## Y₅AlTe₄ (space group I4/m)
r2SCAN+rVV10 results
wavelength at the reflectance minimum: 410 nm
reflectivity at the bottom of the spectral dip: 26 %

## Sc₈SiAs₃Te₄ (space group R3̄m)
DFT (r2SCAN) results
mean imaginary part of the interband dielectric function from 800 to 2500 nm: 4.4

## Hg₂SO₄ (space group P2/c)
hybrid DFT (HSE06) results
calculated direct gap Eg^dir: 4.03 eV
calculated electronic band gap Eg with SOC included: 3.15 eV
calculated lowest direct energy gap with spin–orbit effects: 4.03 eV

## Hf₃ZrN (space group Pm3̄m)
DFT (r2SCAN) results
wavelength at the reflectance minimum: 460 nm
reflectivity at the bottom of the spectral dip: 47 %

## Ba₄FeTaO₈ (space group Cmmm)
r2SCAN+U results
pressure coefficient of the band gap dE_g/dP: 0.3 meV/GPa
calculated dE_g/d ln V: -0.04 eV
calculated volume deformation potential of the minimum direct band gap: -0.17 eV
d ln μ/d ln V of the magnetic moment μ: 0.03
B: 111 GPa

## Na₃Mg₂SbS₆ (space group C2/m)
r2SCAN with spin–orbit coupling results
valence-band spin splitting: 0.00 meV
valence-band spin-splitting constant: 0.00 eV Å
spin-orbit-induced spin splitting in the conduction band: 0.00 meV
linear spin-splitting coefficient of the conduction band: 0.00 eV Å

## RbSb₄F₁₃ (space group I4/m)
r2SCAN+rVV10 results
per-atom electron population of the occupied Rb(4p) states: 6.0
VBM-referenced center of mass of the occupied Rb 4p partial DOS: -6.95 eV
per-atom electron population of the occupied Sb(5s) states: 1.7
VBM-referenced center of mass of the occupied Sb 5s partial DOS: -4.62 eV
per-atom electron population of the occupied Sb(5p) states: 1.2
VBM-referenced center of mass of the occupied Sb 5p partial DOS: -3.13 eV

## CuAlCr₄Te₈ (space group F4̄3m)
hybrid DFT (HSE06) results
calculated VBM–CBM gap: 0.72 eV